First-principles data

* Ca2Pt2Al (C2/c): DFT-r2SCAN average partial charge on calcium by Bader partitioning 1.38 e, average partial charge on platinum by Bader partitioning -2.07 e, average partial charge on aluminum by Bader partitioning 1.38 e
* Ca₃RuC₄ (#12): DFT-r2SCAN V/N 15.9 A^3/atom